Within r²SCAN+rVV10, La6SbAs2Se3 (C2/m) is found to have a 5d-projected electron count per La site in the occupied bands of 2.0, a 4f-projected electron count per La site in the occupied bands of 0.2, a centre of gravity of the occupied La 4f states with respect to the Fermi energy of -2.27 eV, a 5s-projected electron count per Sb site in the occupied bands of 1.4, a centre of gravity of the occupied Sb 5s states with respect to the Fermi energy of -9.25 eV and a 5p-projected electron count per Sb site in the occupied bands of 3.6.
Pd4AgAu (#65) was studied in r²SCAN, where its 4d-projected electron count per Pd site in the occupied bands equals 9.4, its centre of gravity of the occupied Pd 4d states with respect to the Fermi energy equals -2.16 eV, its 4d-projected electron count per Ag site in the occupied bands equals 9.8, its centre of gravity of the occupied Ag 4d states with respect to the Fermi energy equals -4.16 eV, its 5d-projected electron count per Au site in the occupied bands equals 9.7 and its centre of gravity of the occupied Au 5d states with respect to the Fermi energy equals -3.95 eV.
BaPdSnGe2 (#107) was studied in r²SCAN, where its 5p-projected electron count per Sn site in the occupied bands equals 2.8, its centre of gravity of the occupied Sn 5p states with respect to the Fermi energy equals -3.02 eV, its 4s-projected electron count per Ge site in the occupied bands equals 1.6, its centre of gravity of the occupied Ge 4s states with respect to the Fermi energy equals -8.12 eV, its 4p-projected electron count per Ge site in the occupied bands equals 2.9 and its centre of gravity of the occupied Ge 4p states with respect to the Fermi energy equals -2.83 eV.
La4SiO2 (Cmcm) was studied in r²SCAN, where its 5d-projected electron count per La site in the occupied bands equals 1.9, its centre of gravity of the occupied La 5d states with respect to the Fermi energy equals -2.08 eV, its 4f-projected electron count per La site in the occupied bands equals 0.2, its centre of gravity of the occupied La 4f states with respect to the Fermi energy equals -2.17 eV, its 3p-projected electron count per Si site in the occupied bands equals 2.9 and its centre of gravity of the occupied Si 3p states with respect to the Fermi energy equals -1.75 eV.
Within r²SCAN, K4PaNb3O12 (#229) is found to have a 4d-projected electron count per Nb site in the occupied bands of 2.5, a VBM-referenced center of mass of the occupied Nb 4d partial DOS of -3.42 eV, a 2p-projected electron count per O site in the occupied bands of 4.9 and a VBM-referenced center of mass of the occupied O 2p partial DOS of -2.08 eV.
AgIn (#59) was studied in r²SCAN, where its 4d-projected electron count per Ag site in the occupied bands equals 9.8, its centre of gravity of the occupied Ag 4d states with respect to the Fermi energy equals -5.19 eV, its 5s-projected electron count per In site in the occupied bands equals 1.3, its centre of gravity of the occupied In 5s states with respect to the Fermi energy equals -5.42 eV, its 5p-projected electron count per In site in the occupied bands equals 2.2 and its centre of gravity of the occupied In 5p states with respect to the Fermi energy equals -3.71 eV.
Within r²SCAN, MgVRu2 (#123) is found to have a 3d-projected electron count per V site in the occupied bands of 3.7, a centre of gravity of the occupied V 3d states with respect to the Fermi energy of -2.50 eV, a 4d-projected electron count per Ru site in the occupied bands of 7.6 and a centre of gravity of the occupied Ru 4d states with respect to the Fermi energy of -2.29 eV.
NiPdAs6 (C2/m) was studied in r²SCAN, where its 4p-projected electron count per As site in the occupied bands equals 3.3 and its centre of gravity of the occupied As 4p states with respect to the Fermi energy equals -4.12 eV.
Within r²SCAN, Cu2CoGa (#123) is found to have a 3d-projected electron count per Cu site in the occupied bands of 9.7, a centre of gravity of the occupied Cu 3d states with respect to the Fermi energy of -3.46 eV, a 3d-projected electron count per Co site in the occupied bands of 7.8, a centre of gravity of the occupied Co 3d states with respect to the Fermi energy of -2.75 eV, a 4s-projected electron count per Ga site in the occupied bands of 1.3 and a centre of gravity of the occupied Ga 4s states with respect to the Fermi energy of -7.48 eV.
Within r²SCAN+rVV10, Rb3Tm2BiS6 (#12) is found to have a 3p-projected electron count per S site in the occupied bands of 4.9 and a VBM-referenced center of mass of the occupied S 3p partial DOS of -1.63 eV.
Within r²SCAN+rVV10, C4H9Br2NO2Pb2 (#2) is found to have a 2p-projected electron count per N site in the occupied bands of 3.7, a VBM-referenced center of mass of the occupied N 2p partial DOS of -5.14 eV, a 1s-projected electron count per H site in the occupied bands of 0.7, a VBM-referenced center of mass of the occupied H 1s partial DOS of -5.44 eV, a 6s-projected electron count per Pb site in the occupied bands of 1.9 and a VBM-referenced center of mass of the occupied Pb 6s partial DOS of -5.99 eV.
Within r²SCAN+rVV10, BaEuZnS3 (#63) is found to have a 5p-projected electron count per Ba site in the occupied bands of 6.0, a centre of gravity of the occupied Ba 5p states with respect to the Fermi energy of -14.45 eV, a 5d-projected electron count per Eu site in the occupied bands of 1.6, a 4f-projected electron count per Eu site in the occupied bands of 6.9, a centre of gravity of the occupied Eu 4f states with respect to the Fermi energy of -0.21 eV and a 3d-projected electron count per Zn site in the occupied bands of 10.